Computed values

Crystal, Case, Functional, Remark, "log10 of the equilibrium fractional coverage by the intact molecule at 250 °C, ignoring reactions"
chlorine-functionalized SiO₂(101) in the α-cristobalite phase with 4.9 Cl per nm², "HfCl4 adsorbed, A = 1.63 nm², P = 10 Pa", transition-state theory on rev-vdW-DF2//r2SCAN+rVV10, not checked against measurements, -10.7
amorphous HfO₂ with 6.7×10¹⁴ OH/cm², "HfI4 adsorbed on a full inhibitor layer of acetic acid (bound by AcOH + OH* → C2H3O2* + H2O; 6.7 per nm²), A = 1.19 nm², P = 10 Pa", transition-state theory on rev-vdW-DF2//r2SCAN+rVV10, not checked against measurements; one patch of a glass that a learned potential made; with estimated vibrations, -2.0